Computed values

tetragonal PtAg2Au intermetallic (P4/mmm) was studied in r²SCAN (remark: doubtful: the cell and its end members may not have kept one structure), where its ΔE_mix vs. Pm-3m PtAg3 and Pm-3m PtAu3 equals -43.17 meV/atom.
orthorhombic Pt2Ag3Au3 intermetallic (Fmmm) was studied in EAM (force field) (remark: doubtful: the cell and its end members may not have kept one structure), where its ΔE_mix vs. Pm-3m PtAg3 and Pm-3m PtAu3 equals -26.86 meV/atom.